Calculated properties

Formula  Functional  Remark  Result
a single Cu adatom on Ru(0001) with a quarter monolayer of N  RPBE  not checked against measurements; the added element's arrangement is assumed  hopping diffusion barrier in the easiest direction 0.220 eV
individual Ir atom on the (211) surface of Mo  DFT (PBEsol)  the same calculation in r2SCAN+rVV10 missed its lab check on barriers  hopping diffusion barrier in the easiest direction 0.592 eV; hopping diffusion barrier in the second easiest direction 1.777 eV; barrier for exchange with a surface atom 1.349 eV